DFT (r2SCAN) predicts that Au$_{4}$AlGe (space group No. 15) has a formation energy of -0.05 eV per atom.
r2SCAN+rVV10 gives KSrTaS$_{4}$ (space group No. 11) a formation energy of -1.66 eV per atom.